{"formula": "YPdZnGe2", "sg": "I-4m2", "xc": "r²SCAN", "Ge 4s PDOS per atom integrated over occupied states": 1.4, "normalized first moment of the occupied Ge 4s projected density of states about EF [eV]": -9.64, "Ge 4p PDOS per atom integrated over occupied states": 3.3, "normalized first moment of the occupied Ge 4p projected density of states about EF [eV]": -3.77}
{"formula": "Mg5Zn2Ga5", "sg": "C2/m", "xc": "r²SCAN", "Zn 3d PDOS per atom integrated over occupied states": 10, "normalized first moment of the occupied Zn 3d projected density of states about EF [eV]": -7.92, "Ga 4s PDOS per atom integrated over occupied states": 1.5, "normalized first moment of the occupied Ga 4s projected density of states about EF [eV]": -6.37, "Ga 4p PDOS per atom integrated over occupied states": 3.1, "normalized first moment of the occupied Ga 4p projected density of states about EF [eV]": -3.10}
{"formula": "Cs3La2DySe6", "sg": "C2/m", "xc": "r2SCAN+rVV10", "Cs 5p PDOS per atom integrated over occupied states": 6.0, "normalized first moment of the occupied Cs 5p projected density of states about the VBM [eV]": -7.98, "La 5d PDOS per atom integrated over occupied states": 1.7, "La 4f PDOS per atom integrated over occupied states": 0.2, "normalized first moment of the occupied La 4f projected density of states about the VBM [eV]": -0.64, "Dy 5d PDOS per atom integrated over occupied states": 1.8}
{"formula": "CaIn6Sn5", "sg": "Immm", "xc": "r²SCAN", "Sn 5p PDOS per atom integrated over occupied states": 2.4, "normalized first moment of the occupied Sn 5p projected density of states about EF [eV]": -3.13}